[r2SCAN+D3(BJ)-ATM] monoclinic ScPdAu4 (C2/m, No. 12), (010) facet, 12.9 Å film: D(E) averaged from about 0.2 eV below to about 0.2 eV above EF = 0.413 states/eV per atom